According to r2SCAN, PtAu3 intermetallic (I4/mmm, No. 139) has a nearest neighbours (Au–Au) of 2.85 Å and a nearest neighbours (Pt–Au) of 2.85 Å. At the r2SCAN+U level, Cd2Fe2O7 (cadmium iron oxide) (Fd-3m, No. 227) shows a nearest neighbours (Fe–O) of 1.87 Å and a nearest neighbours (Cd–O) of 2.13 Å.